| Crystal | Symmetry | Method | Cs–neighbour distance averaged over the 8 closest atoms [Å] |
|---|---|---|---|
| CsAlS2 | C2/c | r²SCAN | 3.724 |